With DD-PBE0 on HSE06 geometries, we obtain for S on C's site next to interstitial C in C (Fd-3m) (charge +1, spin 1/2, about C1 symmetry, nucleus: C with 3 C at 1.33 to 1.47 Å and 1 S at 1.73 Å, part of the defect, 1.33 Å from the atom with the most spin) a carbon-13 contact hyperfine coupling of -25.1 MHz, a dipolar ¹³C hyperfine coupling constant T (A∥ = a_iso + 2T) of -2.65 MHz and an atomic spin population (Voronoi partitioning) of 0.003 electrons.
Calculations on the Ga_{Si}–C_{Si} center in 4H-silicon carbide (P6₃mc, #186) (4H polytype, charge 0, spin 1/2, on the hexagonal site of Si and the quasi-cubic site of Si, about Cs symmetry, nucleus: C with 1 C at 1.59 Å, 2 Si at 1.93 Å and 1 Ga at 2.20 Å, with the most spin) with PBEsol on HSE06 geometries yield a carbon-13 contact hyperfine coupling of 24.8 MHz, a dipolar ¹³C hyperfine coupling constant T (A∥ = a_iso + 2T) of 24.8 MHz and an atomic spin population (Voronoi partitioning) of 0.261 electrons.